PbF4 (I4/mmm) by r²SCAN+rVV10 => rms displacement of Pb along c at 298 K 0.114 angstrom, rms thermal displacement of Pb atoms normal to the c axis at 298 K 0.084 angstrom, rms displacement of F along c at 298 K 0.150 angstrom, rms thermal displacement of F atoms normal to the c axis at 298 K 0.147 angstrom
LaSbF₈ (P2₁/m, monoclinic) by DFT-r2SCAN => centre wavenumber of the strongest Raman band 636 cm-1, Raman peak area percent (strongest line) 40, scattering efficiency of the strongest Raman line 58 ×10⁻⁹ per cm per sr, spectrally integrated Raman efficiency (all bands) 150 ×10⁻⁹ per cm per sr, orientationally averaged clamped-ion permittivity 2.19
AsS₂ (C2, monoclinic), p-type carriers by r²SCAN + SOC => S (300 K, doping 1e+18 cm⁻³) 553 uV/K, S (300 K, doping 1e+19 cm⁻³) 356 uV/K, S (300 K, doping 1e+20 cm⁻³) 176 uV/K, S (300 K, doping 1e+21 cm⁻³) 58 uV/K
zirconium tritelluride (ZrTe₃) (P2₁/m, monoclinic) by r²SCAN + SOC (remark: The undoped crystal's own electrons and holes change the coefficient by 10 μV/K or more up to 10²¹ per cm³ at 300 K, up to 10²¹ at 600 K and up to 10²¹ at 900 K, and the second set's often at heavier doping and lower temperature too. Those values, of which some even have their sign reversed, hang on the overlap, and on giving electrons and holes the same relaxation time. r2SCAN can close a real gap. HSE06 gives these bands no gap) => undoped electrical conductivity over relaxation time along the third principal axis at 300 K 9.9 ×10¹⁸ per Ω m s, undoped electrical conductivity over relaxation time along the third principal axis at 600 K 10 ×10¹⁸ per Ω m s, undoped electrical conductivity over relaxation time along the third principal axis at 900 K 10 ×10¹⁸ per Ω m s